Simulation summary

Task: estimate the DFT-LDA result for a 2D sheet of titanium trisulfide (TiS3) (P21/m) (2 layers).
Answer: electron affinity (EA) 5.42 eV

Q: What does GGA-PBE give for Ti2CoMgO6 (R3)?
A: The volume per atom is 10.4 Å³ per atom.

Task: estimate the DFT-LDA result for MoWS3Te (P3m1).
Answer: computed energy gap between occupied and unoccupied states 0.142 eV

Q: What does GGA-PBEsol give for Zn substituting for Ga in fluorite-type Ga2Pt (Fm-3m) (1 in 16)?
A: The electronic density of states near the Fermi level (within about 0.4 eV) is 0.418 states/eV per atom.

Task: estimate the GGA-PBEsol result for rock-salt hafnium carbide (Fm-3m).
Answer: electronic density of states near the Fermi level (within about 0.2 eV) 0.146 states/eV per atom

Q: What does GGA-PBE give for AlIn2GaO6 (R3)?
A: The computed VBM–CBM gap is 2.15 eV.

Q: What does PBE0 give for Al3InGa2P2Sb4 (C2) (remark: doubtful: it includes the strain energy of another functional's geometry)?
A: The mixing enthalpy with respect to I-4m2 In2GaPSb2 and I-4m2 Al2GaPSb2 is 0.582 meV/atom.

Task: estimate the GGA-PBEsol result for the (010) surface of LiTaO3 (Cmcm) (3.8 Å film).
Answer: avg. NN distance r_NN 1.888 Å, distance between the top and bottom atomic planes of the slab 2.303 Å and minimum atomic pair distance r_min 1.819 Å

Task: estimate the GGA-PBEsol result for Sn4Pt (001) (Ccce) (9.6 Å film).
Answer: avg. NN distance r_NN 2.676 Å, distance between the top and bottom atomic planes of the slab 8.346 Å and minimum atomic pair distance r_min 2.629 Å

Task: estimate the PET-OMat-S (machine-learned potential) result for the (010) surface of Hg2ZnTe3 (Imm2) (13.8 Å film).
Answer: specific surface energy 0.11 J/m²

Task: estimate the r²SCAN result for rhombohedral lithium niobate (R3c).
Answer: static k value 34.4
In the lab, LiNbO3 (R3c) shows a static permittivity of 28 (single crystal, 298 K, component along modulating field).

Q: What does GGA-PBE give for the (001) surface of HfO2 (Pbca) (15.1 Å film) (remark: doubtful: it includes the strain energy of another functional's geometry)?
A: The specific surface energy is 1.66 J/m².